Relaxed structures from a DFT study of interstitial O near the interface of amorphous HfO2 on amorphous InGaZn4O7

They can include metastable forms and reference structures, such as a clean host or a free molecule. Learned potentials proposed many of the starting structures, and made any amorphous part.

A periodic cell (Ga11Hf40In11O158Zn44, charge +1, net moment 1 μB), relaxed in r2SCAN:
264
Lattice="11 0 0 0 11 0 0 0 26.5684" pbc="T T T"
O 4.379 8.6 0.166
O 10.942 7.098 0.564
O 2.936 6.474 0.696
In 1.418 2.52 0.854
O 6.749 8.955 0.939
O 9.717 9.463 0.865
Zn 0.144 10.759 1.035
Zn 7.348 7.108 1.138
O 6.165 5.565 1.336
Zn 6.022 1.729 1.369
O 1.262 4.478 1.491
Zn 2.86 8.367 1.5
O 1.878 9.984 1.456
O 5.154 10.981 1.507
In 8.008 10.453 1.623
O 10.832 1.541 2.003
Zn 4.411 5.992 2.005
Zn 3.328 0.088 2.159
Zn 10.162 7.905 2.2
O 7.817 1.397 2.319
O 5.427 3.223 2.416
O 2.603 1.903 2.506
Zn 5.516 9.115 2.542
O 8.898 4.103 2.712
Zn 6.937 4.354 2.689
Ga 9.293 2.338 2.819
O 8.426 7.245 2.784
O 4.22 7.756 2.914
Zn 1.493 5.245 3.192
O 3.437 5.322 3.639
O 7.049 9.919 3.585
Zn 0.971 1.688 3.659
In 3.896 3.129 3.72
O 0.106 6.511 3.673
O 10.251 9.183 3.916
O 4.01 10.587 4.001
In 9.009 5.727 4.146
Zn 5.841 0.212 4.392
O 1.254 3.587 4.438
O 9.938 1.842 4.537
O 7.037 4.91 4.593
O 2.19 8.35 4.554
Zn 8.234 8.752 4.561
Ga 3.585 6.994 4.654
Ga 0.4 7.974 4.773
Zn 10.184 10.927 4.81
O 5.227 2.028 4.994
O 1.28 0.284 5.08
O 2.394 2.975 5.222
Ga 2.75 10.027 5.157
Zn 6.484 3.372 5.533
O 8.233 7.214 5.695
O 5.019 7.368 5.741
O 9.947 4.999 5.912
Zn 9.594 3.055 6.141
Zn 0.909 4.853 6.051
Zn 6.505 6.148 6.117
O 8.911 10.343 6.145
O 2.383 6.109 6.249
O 6.032 10.822 6.398
Ga 1.33 1.539 6.541
O 0.102 7.937 6.578
Zn 4.742 1.336 6.745
O 7.807 2.412 6.764
Zn 5.358 8.979 6.758
Ga 7.712 0.488 6.949
O 5.363 4.498 6.882
O 3.286 9.492 6.878
O 0.419 3.076 6.99
O 2.93 1.158 7.386
In 9.426 6.641 7.366
Zn 10.335 9.618 7.417
Zn 3.701 5.274 7.468
O 0.201 0.405 7.61
Zn 2.018 7.707 7.554
O 7.612 5.555 7.999
In 6.591 3.681 8.448
O 6.354 8.358 8.36
Ga 2.653 10.516 8.435
O 5.262 2.038 8.503
O 10.691 5.623 8.738
O 7.715 0.292 8.76
Zn 0.636 3.927 8.773
O 3.484 6.93 8.839
O 9.426 8.436 8.752
O 1.413 9.159 8.791
O 2.611 4.174 8.886
Zn 3.339 2.382 9.194
Ga 0.239 0.979 9.366
Zn 4.633 8.39 9.452
Zn 5.752 0.556 9.622
In 6.724 6.488 9.633
O 4.183 10.279 9.578
O 2.039 0.825 9.81
O 10.653 2.627 9.824
In 7.728 9.371 9.792
O 5.342 4.916 10.041
In 10.97 8.988 10.333
O 10.124 10.923 10.345
Zn 8.284 1.385 10.417
O 7.377 3.15 10.427
In 3.288 5.539 10.444
Ga 10.288 5.961 10.476
O 8.436 6.159 10.892
O 6.045 8.033 10.869
O 4.078 2.122 11.034
O 6.912 0.009 11.095
O 0.561 7.145 11.073
Zn 5.579 3.372 11.37
In 3.321 0.018 11.507
O 8.954 8.902 11.501
Zn 8.431 4.301 11.643
O 10.427 4.583 11.724
Zn 10.78 2.647 11.77
O 1.585 9.82 11.918
O 2.291 4.613 12.076
O 3.712 6.905 12.103
Zn 2.075 7.981 12.178
Zn 9.43 10.667 12.225
O 9.09 1.624 12.29
Zn 2.748 2.69 12.399
Zn 8.298 7.425 12.551
Ga 5.162 7.975 12.579
O 4.694 9.766 12.586
Zn 6.375 10.794 12.933
O 1.018 1.854 12.987
Zn 0.582 5.461 13.067
O 5.146 4.026 13.171
O 6.543 7.042 13.418
O 3.701 0.973 13.451
O 8.188 4.126 13.571
Zn 3.495 5.152 13.602
Zn 1.045 10.899 13.691
O 6.54 1.627 13.78
O 1.385 7.139 13.775
Ga 8.268 2.291 13.851
O 9.537 6.693 13.889
O 10.209 10.002 13.869
Zn 6.485 5.103 13.975
Zn 10.743 8.15 14.31
O 7.151 9.596 14.278
O 2.958 3.239 14.41
O 10.942 4.298 14.645
Zn 4.069 10.286 14.585
Hf 4.806 2.251 14.672
O 4.509 8.225 14.719
O 2.176 9.754 14.886
Hf 1.145 2.721 14.995
O 9.302 1.541 15.177
Hf 9.282 5.279 15.339
O 3.113 5.782 15.431
Hf 2.57 7.736 15.412
Hf 8.732 10.346 15.354
Hf 6.498 7.853 15.518
O 0.969 0.889 15.624
O 7.259 5.907 15.617
O 4.758 0.696 16.012
O 5.121 3.78 16.038
O 0.63 7.97 16.149
O 8.453 8.365 16.112
O 8.206 3.78 16.246
O 7.526 0.471 16.543
O 10.226 10.026 16.622
O 1.846 3.331 16.834
Hf 1.292 10.284 16.861
O 5.364 6.552 17.023
O 5.859 9.096 17.008
Hf 3.404 4.648 17.099
O 9.809 6.036 17.135
Hf 8.738 2.071 17.206
O 2.885 8.763 17.197
Hf 6.6 4.716 17.374
Hf 10.067 8.047 17.439
Hf 5.834 0.058 17.652
O 1.934 0.687 18.1
O 10.253 3.518 18.074
Hf 4.455 7.914 18.19
O 10.136 1.037 18.318
O 7.237 2.838 18.32
O 2.966 6.206 18.333
Hf 0.908 2.299 18.523
O 4.883 4.248 18.506
O 0.303 9.383 18.64
O 7.682 5.809 18.772
O 8.746 8.632 18.937
O 7.479 0.242 19.009
O 4.721 9.864 18.97
O 5.086 1.473 19.218
Hf 9.567 5.092 19.197
O 2.303 3.763 19.277
O 0.289 6.823 19.363
Hf 9.349 10.583 19.564
O 5.62 7.394 19.835
Hf 4.178 3.207 20.086
Hf 1.849 5.647 20.097
Hf 7.194 1.95 20.274
Hf 7.649 7.631 20.29
O 8.63 3.601 20.386
Hf 1.049 8.727 20.354
O 0.612 1.969 20.534
O 2.745 7.551 20.635
O 2.383 10.27 20.561
Hf 4.345 10.94 20.562
O 10.933 4.645 20.754
O 8.953 1.085 20.865
O 8.956 6.354 20.994
O 5.901 3.368 21.118
O 10.867 10.306 21.06
O 3.318 1.634 21.195
O 3.607 5.014 21.193
O 8.335 9.481 21.304
O 6.157 0.489 21.436
Hf 9.99 2.703 21.576
Hf 4.68 7.337 21.664
Hf 1.564 0.668 21.821
O 4.699 9.406 21.901
O 10.957 7.953 22.069
O 6.697 7.94 22.163
O 1.408 5.912 22.328
Hf 10.243 5.858 22.484
O 7.888 2.51 22.741
O 5.758 5.841 22.66
Hf 6.593 9.993 22.695
Hf 9.876 9.796 22.84
O 10.846 1.14 22.965
O 1.805 3.274 23.037
Hf 6.533 4.016 22.958
O 1.639 9.702 23.025
O 10.338 3.904 23.208
Hf 3.014 4.716 23.158
O 3.564 7.212 23.373
O 8.266 5.377 23.542
Hf 1.541 7.694 23.46
O 4.64 3.448 23.627
O 8.283 10.813 23.596
O 2.362 0.967 23.777
O 8.852 8.172 23.76
Hf 7.097 7.042 24.099
O 5.734 0.577 24.236
Hf 0.58 2.448 24.481
O 10.982 6.678 24.497
O 6.059 8.857 24.515
Hf 7.756 1.431 24.663
O 10.771 9.625 24.738
Hf 4.032 1.822 24.766
Zn 9.149 4.076 24.876
O 2.494 5.624 24.913
O 7.12 3.49 25.033
Hf 1.829 10.399 25.018
O 9.527 2.12 25.127
O 5.586 6.092 25.265
O 2.15 8.382 25.287
Hf 3.898 7.143 25.507
O 3.67 -0.001 25.743
O 2.474 2.827 25.655
Hf 9.845 8.056 25.652
O 0.035 4.053 25.752
O 8.162 6.998 25.925
O 0.794 0.862 26.03
Hf 5.556 10.145 26.081
O 5.23 2.605 26.312
Zn 5.915 4.445 26.306
O 7.279 0.367 26.354
Hf 1.093 5.636 26.417

A periodic cell (Ga11Hf40In11O158Zn44, charge -2), relaxed in r2SCAN:
264
Lattice="11 0 0 0 11 0 0 0 26.5684" pbc="T T T"
O 4.421 8.62 0.07
O 10.9 7.148 0.55
O 9.681 9.549 0.55
O 2.947 6.485 0.617
In 1.337 2.636 0.84
O 6.78 9.02 0.938
Zn 0.061 10.823 1.012
Zn 7.27 7.132 1.082
O 1.853 10.002 1.196
O 6.165 5.517 1.278
O 5.079 0.032 1.442
Zn 2.88 8.41 1.36
Zn 5.886 1.809 1.494
O 1.235 4.611 1.489
In 8.064 10.462 1.74
Zn 4.385 5.916 1.891
O 10.791 1.62 1.982
Zn 3.222 0.137 2.082
Zn 10.077 8.024 2.168
O 7.743 1.458 2.305
O 2.55 1.941 2.396
Zn 5.436 9.269 2.465
O 5.314 3.26 2.632
O 8.847 4.147 2.686
Zn 6.864 4.372 2.725
O 8.352 7.213 2.73
O 4.301 7.769 2.693
Ga 9.233 2.377 2.779
Zn 1.445 5.372 3.225
O 9.492 9.682 3.195
O 3.485 5.45 3.616
Zn 0.903 1.94 3.725
O 0.072 6.768 3.652
O 6.787 9.999 3.658
In 3.603 3.211 3.771
O 3.831 10.435 3.857
In 9.004 5.763 4.107
O 1.569 3.724 4.338
Zn 5.524 0.23 4.443
Ga 3.892 7.129 4.417
Zn 8.046 8.731 4.377
O 9.932 1.891 4.498
O 7.043 4.887 4.648
Zn 10.025 10.909 4.584
O 2.436 8.147 4.749
Ga 0.634 7.959 4.947
O 0.583 9.815 5.045
O 1.934 1.006 5.088
O 4.897 2.078 5.082
Ga 2.502 10.107 5.105
Zn 6.268 3.366 5.462
O 8.274 7.26 5.622
O 5.157 7.429 5.687
O 9.947 4.959 5.832
Zn 0.924 4.662 5.943
Zn 9.505 3.054 6.073
Zn 6.55 6.155 6.127
O 8.881 10.434 6.117
O 5.953 10.899 6.422
O 2.182 5.898 6.617
Ga 1.272 1.472 6.687
O 7.719 2.442 6.726
O 0.074 7.762 6.69
Zn 5.251 9.05 6.744
Zn 4.577 1.296 6.834
O 3.325 9.793 6.827
Ga 7.651 0.513 6.916
O 5.338 4.508 6.92
O 0.352 3.013 6.991
Zn 10.299 9.57 7.195
In 9.422 6.575 7.318
Zn 3.678 5.193 7.537
O 0.305 0.239 7.71
O 2.847 1.319 7.665
Zn 1.843 7.431 7.775
O 7.6 5.559 7.972
O 6.314 8.369 8.349
In 6.616 3.638 8.406
Ga 2.621 10.488 8.464
O 5.27 2.041 8.555
O 7.695 0.298 8.741
O 9.412 8.446 8.707
Zn 0.631 3.912 8.75
O 10.625 5.567 8.766
O 3.54 6.875 8.925
O 1.544 9.008 8.901
O 2.575 4.135 9.035
Zn 3.331 2.364 9.302
Ga 0.24 0.918 9.438
Zn 4.609 8.395 9.457
Zn 5.75 0.525 9.613
In 6.686 6.476 9.607
O 4.181 10.276 9.614
In 7.73 9.359 9.74
O 10.647 2.58 9.819
O 1.991 0.708 9.967
O 5.36 4.882 10.081
In 10.93 8.936 10.261
Zn 8.284 1.35 10.409
O 7.391 3.117 10.417
O 10.076 10.873 10.363
In 3.316 5.501 10.51
Ga 10.244 5.919 10.494
O 8.39 6.118 10.894
O 6.026 7.998 10.873
O 4.079 2.087 11.103
O 0.505 7.115 11.092
O 6.92 10.974 11.093
Zn 5.593 3.331 11.366
O 8.923 8.851 11.48
In 3.301 10.958 11.547
Zn 8.399 4.266 11.649
O 10.398 4.545 11.742
Zn 10.755 2.614 11.767
O 1.559 9.768 11.982
O 2.268 4.593 12.128
O 3.693 6.874 12.166
Zn 2.031 7.932 12.189
Zn 9.397 10.604 12.228
O 9.078 1.581 12.306
Zn 2.725 2.661 12.41
Zn 8.272 7.391 12.541
Ga 5.157 7.942 12.574
O 4.7 9.73 12.608
Zn 6.377 10.765 12.928
O 1 1.827 12.984
Zn 0.572 5.425 13.074
O 5.139 3.998 13.178
O 6.527 7.02 13.436
O 3.69 0.919 13.492
O 8.167 4.093 13.576
Zn 3.488 5.118 13.634
Zn 1.032 10.848 13.692
O 6.532 1.6 13.786
O 1.366 7.101 13.807
Ga 8.264 2.258 13.867
O 9.515 6.664 13.886
O 10.182 9.963 13.878
Zn 6.468 5.078 13.988
Zn 10.725 8.113 14.327
O 7.146 9.581 14.288
O 2.943 3.196 14.412
O 10.923 4.265 14.645
Zn 4.069 10.251 14.617
Hf 4.795 2.223 14.679
O 4.501 8.208 14.76
O 2.173 9.714 14.903
Hf 1.121 2.682 14.987
O 9.31 1.526 15.193
Hf 9.266 5.249 15.337
O 3.106 5.749 15.448
Hf 2.565 7.705 15.442
Hf 8.726 10.32 15.371
Hf 6.49 7.836 15.542
O 0.964 0.843 15.592
O 7.25 5.883 15.62
O 4.755 0.688 16.037
O 5.1 3.755 16.045
O 8.454 8.34 16.116
O 8.191 3.75 16.242
O 0.629 7.95 16.166
O 7.516 0.467 16.532
O 10.226 9.998 16.63
O 1.826 3.298 16.812
Hf 1.292 10.271 16.864
O 5.378 6.569 17.03
O 5.866 9.102 17.019
Hf 3.384 4.609 17.121
O 9.809 6.02 17.113
Hf 8.719 2.057 17.239
O 2.88 8.769 17.214
Hf 6.6 4.71 17.388
Hf 10.082 8.024 17.469
Hf 5.84 0.07 17.673
O 1.94 0.691 18.07
O 10.254 3.51 18.059
Hf 4.453 7.916 18.208
O 10.161 1.029 18.291
O 7.238 2.868 18.346
O 2.963 6.211 18.29
Hf 0.906 2.296 18.524
O 4.885 4.263 18.506
O 7.691 5.806 18.744
O 0.306 9.391 18.653
O 8.73 8.663 18.905
O 7.514 0.308 18.992
O 4.736 9.871 18.978
O 5.076 1.484 19.203
O 2.322 3.79 19.215
Hf 9.579 5.104 19.186
O 0.28 6.833 19.295
Hf 9.37 10.595 19.562
O 5.642 7.405 19.822
Hf 4.188 3.221 20.098
Hf 1.845 5.667 20.076
Hf 7.224 1.988 20.34
Hf 7.662 7.677 20.296
O 8.671 3.631 20.367
Hf 1.09 8.773 20.363
O 0.649 1.986 20.521
O 2.789 7.577 20.542
O 2.397 10.319 20.531
Hf 4.357 10.966 20.562
O 10.968 4.665 20.725
O 9.004 1.111 20.843
O 8.996 6.403 20.936
O 5.9 3.414 21.104
O 10.899 10.345 21.052
O 3.344 1.66 21.214
O 3.581 5.009 21.169
O 8.351 9.513 21.26
O 6.17 0.517 21.425
Hf 10.03 2.738 21.573
Hf 4.692 7.374 21.658
Hf 1.598 0.692 21.871
O 4.712 9.442 21.887
O 10.973 8.011 22.041
O 6.703 7.988 22.143
O 1.42 5.977 22.285
Hf 10.237 5.903 22.483
O 7.868 2.542 22.629
O 5.748 5.872 22.608
Hf 6.585 10.046 22.735
Hf 9.861 9.864 22.813
O 10.842 1.159 22.928
O 1.755 3.284 22.956
Hf 6.559 4.059 22.976
O 1.794 9.735 23.001
Hf 2.975 4.707 23.134
O 10.321 3.954 23.194
O 3.562 7.283 23.342
O 8.277 5.474 23.431
Hf 1.526 7.757 23.473
O 4.631 3.485 23.63
O 8.289 10.89 23.557
O 8.823 8.26 23.735
O 2.308 1.028 23.827
Hf 7.108 7.072 24.077
O 5.768 0.595 24.222
Hf 0.575 2.449 24.479
O 10.953 6.692 24.454
O 6.077 8.891 24.492
O 10.866 9.579 24.594
Hf 7.761 1.483 24.705
O 2.461 5.668 24.845
Hf 4.055 1.91 24.882
Zn 9.167 4.123 24.889
O 7.204 3.56 24.96
O 9.563 2.106 25.076
Hf 1.867 10.427 25.08
O 5.595 6.085 25.213
O 2.139 8.374 25.306
Hf 3.921 7.155 25.443
O 2.416 2.911 25.624
Hf 9.815 8.127 25.628
O 3.707 0.024 25.702
O 0.02 4.09 25.763
O 8.15 7.013 25.886
O 0.787 0.9 26.017
Hf 5.616 10.207 26.08
Zn 5.936 4.383 26.249
O 7.338 0.387 26.346
O 5.148 2.591 26.379
Hf 1.07 5.713 26.384

A periodic cell (Ga11Hf40In11O158Zn44, charge -2), relaxed in r2SCAN:
264
Lattice="11 0 0 0 11 0 0 0 26.5684" pbc="T T T"
O 4.381 8.608 0.095
O 10.91 7.11 0.524
O 2.946 6.449 0.636
O 9.694 9.496 0.81
In 1.438 2.547 0.854
O 6.743 8.96 0.939
Zn 7.276 7.08 1.093
Zn 0.14 10.768 1.08
O 6.162 5.476 1.27
O 1.895 9.961 1.346
Zn 5.85 1.808 1.514
O 1.245 4.518 1.454
Zn 2.91 8.358 1.496
O 5.165 10.99 1.496
In 7.986 10.468 1.64
O 10.86 1.558 2.034
Zn 4.418 5.909 1.954
Zn 3.311 0.068 2.17
Zn 10.087 7.863 2.187
O 7.797 1.424 2.294
O 2.651 1.887 2.395
Zn 5.519 9.159 2.586
O 5.351 3.25 2.652
O 8.894 4.085 2.707
Zn 6.918 4.355 2.708
O 8.356 7.122 2.697
Ga 9.292 2.328 2.804
O 4.311 7.72 2.792
Zn 1.435 5.311 3.186
O 3.464 5.399 3.6
O 0.087 6.631 3.647
O 7.012 9.974 3.622
Zn 0.973 1.907 3.735
O 10.03 9.155 3.75
In 3.641 3.173 3.812
O 4.001 10.396 3.94
In 9.051 5.74 4.117
O 1.596 3.689 4.32
Zn 5.699 0.224 4.422
O 9.982 1.825 4.533
Ga 3.662 7.048 4.545
O 2.273 8.273 4.479
O 7.089 4.869 4.622
Zn 8.193 8.815 4.644
Zn 10.16 10.893 4.72
Ga 0.419 8.188 4.757
O 2.135 1.073 5.064
O 5.02 2.057 5.072
Ga 2.603 10.101 5.146
Zn 6.377 3.347 5.458
O 0.727 10.007 5.509
O 8.233 7.195 5.678
O 5.069 7.391 5.684
O 10.01 4.944 5.846
Zn 1.02 4.788 5.877
Zn 9.629 3.046 6.11
Zn 6.521 6.146 6.054
O 8.882 10.32 6.121
O 2.443 6.051 6.298
O 6.01 10.858 6.411
Ga 1.332 1.466 6.645
O 0.111 7.699 6.551
O 7.81 2.407 6.726
Zn 5.317 9 6.716
Zn 4.663 1.305 6.809
Ga 7.721 0.48 6.921
O 0.538 3.096 6.932
O 5.398 4.512 6.9
O 3.337 9.561 6.872
Zn 10.535 9.58 7.244
In 9.475 6.577 7.311
Zn 3.739 5.275 7.493
Zn 1.994 7.646 7.467
O 2.919 1.204 7.626
O 0.14 0.479 7.681
O 7.678 5.512 8.017
O 6.368 8.351 8.332
In 6.669 3.636 8.39
O 5.303 2.044 8.54
Ga 2.687 10.473 8.47
O 7.713 0.297 8.746
Zn 0.678 3.927 8.714
O 9.471 8.453 8.697
O 1.405 9.137 8.726
O 10.674 5.572 8.763
O 2.644 4.165 8.937
O 3.495 6.933 8.862
Zn 3.355 2.372 9.251
Ga 0.26 0.975 9.438
Zn 4.662 8.375 9.419
Zn 5.774 0.526 9.609
In 6.747 6.466 9.598
O 4.207 10.255 9.623
In 7.781 9.359 9.715
O 10.711 2.648 9.842
O 2.022 0.736 9.939
O 5.361 4.92 10.068
In 10.954 8.962 10.259
Zn 8.289 1.357 10.424
O 7.401 3.13 10.424
O 10.11 10.914 10.373
In 3.311 5.54 10.453
Ga 10.289 5.933 10.484
O 6.059 7.999 10.847
O 8.435 6.139 10.903
O 4.086 2.112 11.076
O 0.549 7.141 11.072
O 6.934 10.977 11.092
Zn 5.591 3.369 11.345
O 8.95 8.875 11.475
In 3.322 10.984 11.54
Zn 8.425 4.283 11.642
Zn 10.773 2.646 11.78
O 10.419 4.579 11.76
O 1.581 9.782 11.951
O 2.289 4.615 12.089
O 3.713 6.89 12.138
Zn 2.056 7.948 12.183
Zn 9.424 10.628 12.224
O 9.094 1.606 12.308
Zn 2.734 2.685 12.387
Zn 8.298 7.41 12.535
Ga 5.184 7.954 12.533
O 4.713 9.737 12.602
Zn 6.39 10.777 12.925
O 1.018 1.836 12.984
Zn 0.595 5.444 13.079
O 5.152 4.013 13.171
O 6.54 7.044 13.425
O 3.705 0.931 13.481
O 8.181 4.112 13.573
Zn 3.502 5.137 13.608
Zn 1.046 10.865 13.684
O 6.541 1.611 13.788
O 1.38 7.12 13.797
Ga 8.27 2.276 13.864
O 9.524 6.687 13.895
O 10.198 9.982 13.877
Zn 6.481 5.1 13.97
Zn 10.74 8.132 14.329
O 7.154 9.595 14.291
O 2.951 3.215 14.39
O 10.936 4.281 14.648
Zn 4.08 10.261 14.609
Hf 4.802 2.239 14.672
O 4.508 8.227 14.772
O 2.176 9.729 14.894
Hf 1.136 2.697 14.984
O 9.312 1.538 15.192
Hf 9.272 5.263 15.332
O 3.11 5.761 15.435
Hf 2.576 7.719 15.434
Hf 8.736 10.333 15.371
Hf 6.498 7.852 15.533
O 0.975 0.862 15.603
O 7.252 5.899 15.611
O 4.763 0.699 16.03
O 5.098 3.766 16.042
O 8.459 8.356 16.119
O 8.191 3.765 16.238
O 0.638 7.953 16.165
O 7.527 0.47 16.543
O 10.239 10.005 16.625
O 1.841 3.309 16.809
Hf 1.299 10.278 16.865
O 5.374 6.569 17.024
O 5.876 9.106 17.027
Hf 3.388 4.634 17.119
O 9.807 6.03 17.113
Hf 8.724 2.071 17.231
O 2.887 8.778 17.208
Hf 6.597 4.716 17.378
Hf 10.087 8.033 17.468
Hf 5.84 0.077 17.673
O 1.941 0.694 18.084
O 10.252 3.517 18.054
Hf 4.462 7.925 18.198
O 10.152 1.033 18.295
O 7.233 2.862 18.335
O 2.964 6.225 18.309
Hf 0.903 2.3 18.518
O 4.882 4.27 18.504
O 7.681 5.809 18.738
O 0.314 9.392 18.653
O 8.735 8.662 18.912
O 7.493 0.294 19.007
O 4.72 9.881 18.974
O 5.073 1.488 19.205
O 2.309 3.795 19.218
Hf 9.568 5.111 19.181
O 0.268 6.832 19.3
Hf 9.356 10.599 19.572
O 5.627 7.417 19.83
Hf 4.179 3.224 20.09
Hf 1.827 5.664 20.088
Hf 7.208 1.988 20.333
Hf 7.652 7.688 20.302
O 8.655 3.634 20.364
Hf 1.067 8.773 20.377
O 0.632 1.985 20.515
O 2.75 7.565 20.602
O 2.386 10.311 20.571
Hf 4.346 10.968 20.565
O 10.949 4.663 20.721
O 8.987 1.119 20.841
O 8.974 6.4 20.936
O 5.887 3.415 21.103
O 10.876 10.342 21.057
O 3.33 1.665 21.201
O 3.558 4.987 21.191
O 8.344 9.511 21.272
O 6.155 0.516 21.427
Hf 10.015 2.742 21.567
Hf 4.678 7.369 21.672
Hf 1.578 0.71 21.868
O 4.699 9.441 21.893
O 10.957 7.986 22.046
O 6.695 7.986 22.155
O 1.397 5.932 22.301
Hf 10.203 5.902 22.489
O 7.848 2.539 22.636
O 5.742 5.871 22.611
Hf 6.582 10.039 22.729
O 10.825 1.15 22.939
O 1.712 3.223 22.935
Hf 9.88 9.861 22.851
Hf 6.536 4.058 22.975
O 1.65 9.718 23.025
Hf 2.93 4.651 23.139
O 10.291 3.949 23.189
O 8.261 5.479 23.44
O 3.564 7.29 23.361
Hf 1.531 7.706 23.464
O 8.28 10.893 23.539
O 4.612 3.471 23.628
O 2.33 0.984 23.816
O 8.829 8.262 23.757
Hf 7.093 7.077 24.092
O 5.735 0.594 24.219
O 10.931 6.717 24.45
Hf 0.538 2.44 24.499
O 6.074 8.897 24.5
Hf 7.743 1.478 24.681
O 10.772 9.669 24.724
O 2.43 5.667 24.828
Hf 4.057 1.876 24.872
Zn 9.138 4.123 24.889
O 7.181 3.554 24.958
O 9.539 2.088 25.091
Hf 1.841 10.411 25.063
O 5.582 6.092 25.222
O 2.112 8.374 25.293
Hf 3.893 7.138 25.478
O 2.399 2.913 25.584
O 3.677 0.016 25.747
O 10.984 4.096 25.719
Hf 9.818 8.116 25.657
O 8.152 7.019 25.891
O 0.801 0.884 26.055
Hf 5.572 10.172 26.096
Zn 5.909 4.367 26.248
O 7.332 0.331 26.302
O 5.129 2.566 26.384
Hf 1.072 5.658 26.392
